{"formula": "La3Mg2Pt3", "sg": "P63/mcm", "xc": "r2SCAN meta-GGA", "reflectance at 450 nm [%]": 39, "reflectance at 550 nm [%]": 48, "reflectance at 633 nm [%]": 59, "reflectance at 650 nm [%]": 60}
{"formula": "SrPd₄O₈", "sg": "R-3m, No. 166", "xc": "r2SCAN meta-GGA", "K/G": 2.20, "P-wave velocity V_P [km/s]": 5.02, "transverse speed of sound [km/s]": 2.67, "mean sound speed [km/s]": 2.98, "Debye temp. [K]": 358, "glass limit of κ_lat [W/(m K)]": 0.94}
{"formula": "TiTaIr2", "sg": "P4/mmm", "xc": "r2SCAN meta-GGA", "density of states at the Fermi level with spin-orbit coupling [per eV per atom]": 0.49, "cohesive energy including spin-orbit coupling [eV/atom]": 7.04}
{"formula": "orthorhombic ZrRuP", "xc": "r2SCAN meta-GGA", "number of electrons in occupied 4d states per Zr atom": 3.1, "barycentre of the filled part of the Zr 4d band referenced to the Fermi energy [eV]": -2.80, "number of electrons in occupied 4d states per Ru atom": 7.4, "barycentre of the filled part of the Ru 4d band referenced to the Fermi energy [eV]": -2.84, "number of electrons in occupied 3p states per P atom": 3.5, "barycentre of the filled part of the P 3p band referenced to the Fermi energy [eV]": -4.97}
{"formula": "Sc₄MgCuGa₂", "sg": "R-3m, No. 166", "xc": "r2SCAN meta-GGA", "formation energy per atom [eV/atom]": -0.5}
{"formula": "SrZn₂Ga₅", "sg": "Immm, No. 71", "xc": "r2SCAN meta-GGA", "average Bader charge of Sr [e]": 1.39, "average Bader charge of Zn [e]": -0.15, "average Bader charge of Ga [e]": -0.22}
{"formula": "LuTa3O9", "sg": "Pnma", "xc": "r2SCAN shifted to the HSE06 gap", "direct optical absorption onset E_onset at 1 μm⁻¹ [eV]": 4.74, "computed absorption onset relative to the band gap [eV]": 0.46, "direct optical absorption onset E_onset at 10 μm⁻¹ [eV]": 5.13, "direct-transition absorption coefficient α(589 nm) [per μm]": 0.00, "ideal solar cell efficiency for a 0.5 μm thick absorber with direct absorption only [%]": 0.0}
{"formula": "Ti₃Pd₅", "sg": "P4/mmm, No. 123", "xc": "r2SCAN meta-GGA", "bulk elastic modulus [GPa]": 177}
{"formula": "Cu₃MnO₆", "sg": "Cmmm, No. 65", "xc": "r2SCAN+U", "mean Cu Bader volume [Å³]": 8.5, "mean Mn Bader volume [Å³]": 8.2, "mean O Bader volume [Å³]": 10.9}
{"formula": "RbCa₂IO₆", "sg": "Pnnm, No. 58", "xc": "HSE06 hybrid DFT", "computed E_g [eV]": 4.7}
{"formula": "monoclinic InPO₄·2H₂O", "xc": "r2SCAN meta-GGA", "m_h at 2° to [100] [m_0]": 7.4, "b-axis hole effective mass [m_0]": 24, "effective mass of holes at 2° to the ab-plane normal [m_0]": 37}
{"formula": "ScHfRuRh", "sg": "P4mm, No. 99", "xc": "r2SCAN meta-GGA", "principal EFG component V_zz at the Rh site [×10²¹ V/m²]": -4.29, "η of the EFG at Rh": 0.00}